DFT results

Compound & Symmetry & Functional & Remark & Formation energy per atom [eV atom⁻¹] \\
\hline
F6 Li1 Rh1 Sr1 & P312, no. 149 & r²SCAN-L & - & -2.83 \\
Au1 Cu4 Sc1 & F-43m, no. 216 & DFT-LDA & - & -0.34 \\
N1 O1 Zr3 & R32, no. 155 & SevenNet-0 (machine-learned potential) & - & -1.73 \\
Rb3K2AgBi2 & R-3m & DFT-LDA & - & -0.40 \\
Cd5Se3Te2 & Immm & r2SCAN meta-GGA & - & -0.54 \\
P6 Si1 Sn5 & Cm, no. 8 & r²SCAN+rVV10 & - & 0.01 \\
Ag1 Ca1 Zn2 & R-3m, no. 166 & DFT (PBEsol) & - & -0.19 \\
Pb1 Te4 Zn3 & P-43m, no. 215 & HSE06 hybrid DFT & - & -0.43 \\
Cu3 In2 Mg1 & P-3m1, no. 164 & HSE06 hybrid DFT & doubtful: it includes the strain energy of another functional's geometry & -0.07 \\
N2 Zn1 & P6/mmm, no. 191 & r2SCAN meta-GGA & - & 0.26 \\
C1 Cu1 N1 O1 & P6$_{3}$mc, no. 186 & r²SCAN+D3(BJ) & - & -0.16 \\
B1 Ru6 Ti2 & Fm-3m, no. 225 & HSE06 hybrid DFT & - & -0.41 \\
Al1 Cu2 Ru1 & Pmmm, no. 47 & PET-OMAD-S (machine-learned potential) & - & -0.22 \\
SrCa2LaRh & P4/mmm & PET-OMat-S (machine-learned potential) & - & -0.28 \\
F6 Hf1 Sr1 & Fm-3m, no. 225 & DFT-LDA & doubtful: it includes the strain energy of another functional's geometry & -4.08 \\
BaCaPtGa & R3m & DFT (PBEsol) & - & -0.65 \\